Calculated properties

1. monoclinic HfO2 (#14), P-for-O substitution, O site surrounded by 3 Hf atoms averaging 2.08 Å away, m_tot(q = +7) = 0 μB, m_tot(q = +6) = 1 μB: HISS (remark: it has rearranged away from the named sites; one charge is never the lowest (negative U); an unsure charge correction; such values missed their lab check) relaxation energy (charge +7, from the geometry of charge +6) 2.57 eV, Huang Rhys factor (charge +7, from the geometry of charge +6) 68, effective phonon energy (charge +7, along the +7/+6 configuration coordinate) 35 meV, relaxation energy (charge +6, from the geometry of charge +7) 1.62 eV, Huang Rhys factor (charge +6, from the geometry of charge +7) 36, effective phonon energy (charge +6, along the +7/+6 configuration coordinate) 42 meV